bond scission in CH3OH* to give CH3* and OH* on Rh(111) with a pre-existing CO adlayer of density 9.9 nm⁻², 1.01 nm² surface supercell | rev-vdW-DF2 (remark: this method missed its lab check on clean surfaces' barriers; the barrier may be too high, as the path starts above the reactants' lowest state) | activation energy from the adsorbed reactant 2.12 eV | reverse E_a relative to isolated adsorbed products 1.46 eV | apparent activation energy relative to the gas-phase reactant 1.39 eV | transition-state energy relative to that on the clean surface, both referenced to the gas phase 0.21 eV
decomposition of adsorbed CHNH to adsorbed CH and adsorbed NH on the Cu(111) surface | RPBE//rev-vdW-DF2 | activation energy from the adsorbed reactant 1.69 eV
H-transfer step from adsorbed CHCOH to the Ru(10-15) surface, CHCOH* → CCOH* + H* | rev-vdW-DF2 (remark: this method missed its lab check) | activation energy from the adsorbed reactant 0.19 eV | apparent activation energy relative to the gas-phase reactant -3.66 eV
Mo–O bond scission in MoO((CH3)3CN)* to form Mo((CH3)3CN)* and O* on Mo(111) | RPBE//rev-vdW-DF2 | activation energy from the adsorbed reactant 0.93 eV